Computed values

GGA-PBE predicts that SrGa2In2 [Imm2] (-2.4% biaxial strain in the (010) plane, other dimensions held) has a density of states within about 0.2 eV of the Fermi energy of 0.296 states/eV per atom, a strain-induced change in total energy of 9.522 meV per atom and an average in-plane stress (tensile positive) of -2.507 GPa. MS2 predicts that monoclinic Pb8S2Se3Te3 [Pm] has a calculated E_g of 0.71 eV. PET-MAD-S 1.6 (machine-learned potential) predicts that B2 MgPd has an incompressibility of 92 GPa. GGA-PBE gives KBBF (BBe2F2KO3) (remark: without LO-TO splitting) an ω_max(Γ) of 1273 1/cm.